gaseous Zr(OMe)4(PH3) (name: tetramethoxo(phosphine)zirconium) was studied in ωB97M-V//ωB97X-D3(BJ) (remark: the ion is at best metastable), where its RMS radius of the excess-electron orbital in the relaxed anion equals 2.4 angstrom.